Calculated properties

- monoclinic HfO2, tungsten atom occupying a hafnium lattice site (W_{Hf}), total magnetic moment 2 μB for q = 0 and 3 μB for q = -1: DFT-r2SCAN (remark: from an extrapolated curve; such values missed their lab check) relaxation energy (charge -1, from the geometry of charge 0) 1.20 eV, Huang Rhys factor (charge -1, from the geometry of charge 0) 42
- Si, niobium at an interstitial site (Nb_{i}), total magnetic moment 2 μB for q = +1 and 1 μB for q = 0: DD-r2SCAN (remark: such values missed their lab check) relaxation energy (charge +1, from the geometry of charge 0) 0.08 eV, Huang Rhys factor (charge +1, from the geometry of charge 0) 3.1, effective phonon energy (charge +1, along the +1/0 configuration coordinate) 25 meV, relaxation energy (charge 0, from the geometry of charge +1) 0.08 eV, Huang Rhys factor (charge 0, from the geometry of charge +1) 3.0, effective phonon energy (charge 0, along the +1/0 configuration coordinate) 25 meV
- beta-Si3N4 (space group P63/m), interstitial H, net spin 1 μB at charge 0 and 0 μB at charge -1, in a metastable form at charge 0: DFT-r2SCAN (remark: one charge is never the lowest (negative U); from an extrapolated curve; such values missed their lab check) relaxation energy (charge 0, from the geometry of charge -1) 1.27 eV, Huang Rhys factor (charge 0, from the geometry of charge -1) 19
- α-quartz SiO2 (space group P3221), Mg on Si's site next to interstitial H, net spin 1 μB at charge 0 and 0 μB at charge -1: DFT-r2SCAN (remark: such values missed their lab check) relaxation energy (charge 0, from the geometry of charge -1) 0.71 eV, Huang Rhys factor (charge 0, from the geometry of charge -1) 19, effective phonon energy (charge 0, along the 0/-1 configuration coordinate) 23 meV, relaxation energy (charge -1, from the geometry of charge 0) 0.98 eV, Huang Rhys factor (charge -1, from the geometry of charge 0) 28, effective phonon energy (charge -1, along the 0/-1 configuration coordinate) 26 meV
- ZnGaInO4 (space group P2/m), indium–oxygen divacancy (V_{In}–V_{O}), ordered cations, In-site coordination 6 O (2.19 Å mean) and O-site coordination 3 In + 1 Zn (2.12 Å mean), magnetic moment 2 μB at charge +1 and 1 μB at charge 0: DD-r2SCAN (remark: one charge is never the lowest (negative U); from an extrapolated curve; such values missed their lab check) relaxation energy (charge +1, from the geometry of charge 0) 1.32 eV, Huang Rhys factor (charge +1, from the geometry of charge 0) 45
- GaN, fluorine–vacancy complex (F_{N}–V_{Ga}), total magnetic moment 2 μB for q = +1 and 1 μB for q = 0: HISS (remark: the spin is unsure; such values missed their lab check) relaxation energy (charge +1, from the geometry of charge 0) 0.71 eV, Huang Rhys factor (charge +1, from the geometry of charge 0) 17, effective phonon energy (charge +1, along the +1/0 configuration coordinate) 37 meV, relaxation energy (charge 0, from the geometry of charge +1) 0.75 eV, Huang Rhys factor (charge 0, from the geometry of charge +1) 17, effective phonon energy (charge 0, along the +1/0 configuration coordinate) 40 meV
- 4H-SiC, nickel at an interstitial site (Ni_{i}), total spin moment of 2 μB in the +2 charge state and 1 μB in the +1 charge state, with a metastable structure in the +1 charge state: DD-r2SCAN (remark: such values missed their lab check) relaxation energy (charge +2, from the geometry of charge +1) 0.61 eV, Huang Rhys factor (charge +2, from the geometry of charge +1) 17, effective phonon energy (charge +2, along the +2/+1 configuration coordinate) 33 meV, relaxation energy (charge +1, from the geometry of charge +2) 0.50 eV, Huang Rhys factor (charge +1, from the geometry of charge +2) 16, effective phonon energy (charge +1, along the +2/+1 configuration coordinate) 27 meV
- monoclinic ZrO2 (space group P21/c), sulfur atom occupying an oxygen lattice site (S_{O}), oxygen site having 3 zirconium neighbours, mean distance 2.09 Å, excess of spin-up over spin-down worth 0 μB at charge 0 and 1 μB at charge -1: DD-r2SCAN (remark: from an extrapolated curve; such values missed their lab check) relaxation energy (charge -1, from the geometry of charge 0) 0.70 eV, Huang Rhys factor (charge -1, from the geometry of charge 0) 15
- Ge, zinc at an interstitial site (Zn_{i}), total magnetic moment 1 μB for q = +1 and 0 μB for q = 0: HISS (remark: such values missed their lab check) relaxation energy (charge +1, from the geometry of charge 0) 0.01 eV, Huang Rhys factor (charge +1, from the geometry of charge 0) 0.58, effective phonon energy (charge +1, along the +1/0 configuration coordinate) 21 meV, relaxation energy (charge 0, from the geometry of charge +1) 0.01 eV, Huang Rhys factor (charge 0, from the geometry of charge +1) 0.57, effective phonon energy (charge 0, along the +1/0 configuration coordinate) 21 meV